Simulation summary

A C atom (bonded to 3 H and C; one of 2 alike) of intact adsorbed Ru(EtCp)2 on bare monoclinic HfO2(-111) (coverage 0.76 per nm²) was studied in r²SCAN ΔSCF on r²SCAN+rVV10 geometries (remark: not checked against measurements), where its core-level C 1s binding-energy shift (relative to C bonded to 3 H and C in gaseous Ru(EtCp)2) equals 0.05 eV.
Within r²SCAN ΔSCF on r²SCAN+rVV10 geometries, a C atom (bonded to 3 H and Si; one of 3 alike) of intact adsorbed SiMe3(OH) on clean (111) surface of rhodium (θ = 1.01 nm⁻²) (remark: not checked against measurements) is found to have a core-level C 1s binding-energy shift (relative to C bonded to 3 H and Si in gaseous SiMe3(OH), after adding the adsorbate-free surface's work function) of -0.80 eV, an initial-state part of the C 1s shift (relative to C bonded to 3 H and Si in gaseous SiMe3(OH), after adding the adsorbate-free surface's work function) of 1.22 eV and a final-state (screening) part of the C 1s shift (relative to C bonded to 3 H and Si in gaseous SiMe3(OH), after adding the adsorbate-free surface's work function) of -2.02 eV.
A C atom (bonded to 3 H and Al; one of 2 alike) of intact adsorbed AlHMe2 on α-cristobalite SiO2(101) with 2.4 OSiMe3 and 2.4 OH per nm² (coverage 0.61 per nm²) was studied in HSE06 ΔSCF on r²SCAN+rVV10 geometries (remark: not checked against measurements; one of several forms of this termination), where its core-level C 1s binding-energy shift (relative to C bonded to 3 H and Al in gaseous AlHMe2) equals -1.84 eV.
Within r²SCAN ΔSCF on r²SCAN+rVV10 geometries, a C atom (bonded to 3 H and C; one of 2 alike) of intact adsorbed SiH3(NEt2) on Ru(0001)-(1×1)-H with H in all fcc hollows (θ = 0.99 nm⁻²) (remark: not checked against measurements; the hole is probably overscreened in this small cell) is found to have a core-level C 1s binding-energy shift (relative to C bonded to 3 H and C in gaseous SiH3(NEt2), after adding the adsorbate-free surface's work function) of -0.66 eV and a final-state (screening) part of the C 1s shift (relative to C bonded to 3 H and C in gaseous SiH3(NEt2), after adding the adsorbate-free surface's work function) of -1.62 eV.